Computed values

compound; space group; system; theory; remark; isotropic hyperfine parameter a(⁶⁹Ga) [MHz]; ⁶⁹Ga anisotropic hyperfine parameter b (A∥ = a + 2b) [MHz]
beta-gallium oxide; C2/m; Zr replacing Ga neighboring Zn replacing Ga (Zr(Ga)–Zn(Ga)), charge +1, spin 1/2, on the Ga site with 4 O at a mean 1.84 Å and the Ga site with 6 O at a mean 2.00 Å, about C1 symmetry, nucleus: Ga with 6 O at 1.92 to 2.06 Å, 2.02 Å from the atom with the most spin; DD-PBE0 on HSE06 geometries; the isotropic part lacks core polarization; -48.1; -0.14
gallium arsenide (GaAs); -; vacant Ga site neighboring an As antisite on the Ga site (Va(Ga)–As(Ga)), charge -2, spin 1/2, about Cs symmetry, nucleus: Ga with 4 As at 2.45 to 2.46 Å, 10.23 Å from the atom with the most spin, mean of 2 alike; DD-PBE0 on HSE06 geometries; the isotropic part lacks core polarization; 56.2; 1.33
gallium nitride (GaN); -; N interstitial neighboring Mn replacing Ga (N(i)–Mn(Ga)), charge +1, spin 2, about Cs symmetry, nucleus: Ga with 4 N at 1.89 to 1.91 Å, 3.54 Å from the atom with the most spin; PBEsol on HSE06 geometries; "a state with opposed spins is lower; not HSE06's ground state; the isotropic part lacks core polarization"; -8.80; -0.47
alpha-alumina; -; Ga replacing Al neighboring Ga replacing Al (Ga(Al)–Ga(Al)), charge +1, spin 1/2, about C1 symmetry, nucleus: Ga with 5 O at 1.84 to 2.04 Å, part of the defect, 2.39 Å from the atom with the most spin; r2SCAN on HSE06 geometries; "the isotropic part lacks core polarization; in a test radical the isotropic part was over 25% off the all-electron value"; -53.3; 1.43
zinc-blende GaP; F-43m; Ti on Ga's site, charge 0, spin 1/2, about D2 symmetry, nucleus: Ga with 4 P at 2.36 Å, 3.87 Å from the atom with the most spin, mean of 4 alike; PBEsol on HSE06 geometries; "another electronic state than HSE06's; the isotropic part lacks core polarization"; 1.52; -0.55
3C-silicon carbide; -; Ga replacing Si (Ga(Si)), 3C polytype, charge 0, spin 1/2, about C3v symmetry, nucleus: Ga with 4 C at 1.98 to 2.11 Å, part of the defect, 2.11 Å from the atom with the most spin; r2SCAN on HSE06 geometries; "the isotropic part lacks core polarization; in a test radical the isotropic part was over 25% off the all-electron value"; -99.1; 21.7
aluminum nitride (AlN); -; vacant Al site neighboring Ga replacing Al (Va(Al)–Ga(Al)), charge -1, spin 1, about C1 symmetry, nucleus: Ga with 4 N at 1.91 to 1.95 Å, part of the defect, 3.78 Å from the atom with the most spin; r2SCAN on HSE06 geometries; "the isotropic part lacks core polarization; in a test radical the isotropic part was over 25% off the all-electron value"; -45.8; 1.63